Simulation summary

| Crystal | Symmetry | Functional | Second-order elastic constant C44 [GPa] | Poisson's ratio (Voigt–Reuss–Hill average) |
|---|---|---|---|---|
| NaSr₂SiBr | P4mm | PET-MAD-S 1.6 (machine-learned potential) | 2.79 | 0.246 |